Calculated properties

## copper germanide Cu5Ge2 (space group Cmcm), (191) slab
r2SCAN meta-GGA results
electron work function: 4.54 eV